First-principles data

LiCu2PS4 in No. 31; hybrid DFT (HSE06); calculated bandgap energy 2.37 eV
RbBa3Hf3O8ClF2 in P4/nmm; DFT (r2SCAN); density ρ 7.10 g cm⁻³; energy above the convex hull of competing phases 66 meV per atom; energy of cohesion 6.43 eV per atom
La3SiN in No. 221, (110) surface plane; DFT (r2SCAN); specific surface energy 0.86 J m-2
Sc3Cu2Ga in No. 216; DFT (r2SCAN); net magnetization 0.00 μB per atom
KW2O4F5 in C2/c; HSE06+D3; E_form -2.49 eV per atom
BaSe2 in I4/mcm; hybrid DFT (HSE06); calculated bandgap energy 1.69 eV
Ca17CuMo5ReO36 in No. 1; hybrid DFT (HSE06); calculated electronic band gap E_g with SOC included 1.99 eV
TaCu3Po3Se in No. 8; DFT (r2SCAN); shear modulus G 16 GPa; modulus of elasticity in tension 43 GPa